{"formula": "tetragonal Nb2Co2InSb", "sg": "I-42d", "xc": "DFT (r2SCAN)", "remark": "without LO-TO splitting", "ω_max(Γ) [1/cm]": 284}
{"formula": "Ca3Be2(HPO4)2(PO4)2·4H2O", "sg": "P-1", "xc": "DFT (r2SCAN)", "remark": "without LO-TO splitting", "ω_max(Γ) [1/cm]": 3491}
{"formula": "monoclinic CoV2S6", "sg": "C2/m", "xc": "r2SCAN+rVV10", "remark": "without LO-TO splitting", "ω_max(Γ) [1/cm]": 439}
{"formula": "tetragonal TmCrO4", "sg": "I4_122", "xc": "r2SCAN+U", "remark": "without LO-TO splitting", "ω_max(Γ) [1/cm]": 908}
{"formula": "tetragonal TaSe4", "sg": "P4/mcc", "xc": "DFT (r2SCAN)", "remark": "has imaginary modes; without LO-TO splitting", "ω_max(Γ) [1/cm]": 223}
{"formula": "BiInTaO6", "sg": "P42nm", "xc": "DFT (r2SCAN)", "remark": "has imaginary modes; without LO-TO splitting", "ω_max(Γ) [1/cm]": 782}
{"formula": "tetragonal BaSrMnO4", "sg": "I4mm", "xc": "r2SCAN+U", "remark": "without LO-TO splitting", "ω_max(Γ) [1/cm]": 520}
{"formula": "monoclinic CaMn(SO4)2", "sg": "C2/m", "xc": "r2SCAN+U", "remark": "has imaginary modes; without LO-TO splitting", "ω_max(Γ) [1/cm]": 1243}